Computed values

We ran r²SCAN+rVV10 on EtNH2 adsorbed on α-cristobalite SiO2(101) with 4.9 single silanols per nm² (associative (non-dissociative) adsorption at 0.61 nm⁻²) and found that its surface deformation energy is 0.42 eV, its adsorbate contribution to the deformation energy is 0.01 eV, its interaction energy between the distorted adsorbate and distorted surface is -1.35 eV and its non-local dispersion part of the adsorption energy is -0.19 eV.